Computed values

[ωB97M-V//ωB97X-D3(BJ)] gaseous SF3Cl, name: chlorotrifluorosulfur (remark: not checked against measurements): vertical ionization potential = 12.13 eV, IE_ad (cation made up of loosely associated fragments) = 10.37 eV, electron affinity (vertical) = 0.42 eV
[ωB97M-V//ωB97X-D3(BJ)] gaseous Mg(OAc)2, name: bis(acetato)magnesium (remark: not checked against measurements): vertical ionization potential = 11.03 eV, IE_ad (rearranged cation structure) = 9.94 eV